DFT results

According to vdW-DF3-opt2, GaBAs2 (R3m) (remark: doubtful: the gap is so narrow that the bands may be crossed or inverted) has a theoretical smallest direct gap of 0.097 eV.

According to r²SCANh, ordered Mg0.5Cd0.25Hg0.25Se0.25Te0.75 (Pm, no. 6) has a theoretical smallest direct gap of 1.924 eV.